DFT results

amorphous InGaZnO4 of low density (5.24 g/cm³), H atom (of a hydroxyl; nearest O at 0.997 and 1.67 Å; its O has In at 2.27 Å (which has 5 O), In at 2.31 Å (6 O), In at 2.31 Å (5 O)) at interstitial H (charge -1; as a hydroxyl; nearest metals In at 2.6 Å, In at 2.6 Å, Ga at 2.7 Å, Ga at 2.8 Å and In at 2.8 Å) by r2SCAN (remark: such values missed their lab check, which had only other elements; a learned potential made the glass; metals trap two of the electrons, and in HSE06 such forms are almost never as stable as charge +1) -> ²H quadrupolar coupling constant (C_Q) 0.201 MHz, η_Q 0.03